1. LiMg2Sc2 (space group I4/mmm, #139), +3% biaxial strain in the (100) plane: r²SCAN (remark: doubtful: the average over energy may be far from the value at the Fermi level itself, and can even change the other way) DOS near E_F (about ±0.2 eV) 0.935 states/eV per atom
2. Ga2Pd5Sr (space group Immm, #71): r²SCAN DOS near E_F (about ±0.2 eV) 0.286 states/eV per atom